Calculated properties

According to r2SCAN+rVV10, SnSe in I4mm has a Fermi-level DOS including spin-orbit effects of 0.00 per eV per atom.
According to r2SCAN, Ca2PtZn7 in P-4m2 has a Fermi-level DOS including spin-orbit effects of 0.42 per eV per atom and a cohesive energy including spin-orbit coupling of 2.32 eV/atom.
At the r2SCAN level, WRh<sub>4</sub>Pt<sub>7</sub> in P-1, triclinic shows a Fermi-level DOS including spin-orbit effects of 1.21 per eV per atom and a cohesive energy including spin-orbit coupling of 5.51 eV/atom.
At the r2SCAN level, La<sub>2</sub>Pt<sub>4</sub>In<sub>5</sub> in Fmmm, orthorhombic shows a Fermi-level DOS including spin-orbit effects of 0.34 per eV per atom.